Calculated properties

1. organosilicate glass (SiCOH) with CH2 as a quarter of its bridges (modelled as Si32C16O48H32), reaction Si-C + NH3 → Si-NH2 + H-C of one molecule with one Si-C bond, at one 1.84 Å bond picked for a low product, with the attacked Si bonded to 3 O and 1 C, and the leaving C to 2 H and 2 Si at angles of 106°, 111° and 117° to the bond: r2SCAN+rVV10 (remark: the glass is a bond-switching model) ZPE correction to the energy of the reactant complex (relative to the isolated molecule and pristine glass) 0.04 eV, change in zero-point energy from the isolated gas molecule and empty glass to the transition state -0.01 eV, zero-point energy correction to the reaction energy (relative to the free gas and the empty glass) 0.07 eV
2. CH3CH2CH3 adsorbed on the Ru(10-15) surface: r2SCAN+rVV10//rev-vdW-DF2 (remark: the same calculation in rev-vdW-DF2 missed its lab check) adsorbate binding energy (negative = attractive) -0.92 eV, formation energy w.r.t. CH4(g) + H2(g) 0.59 eV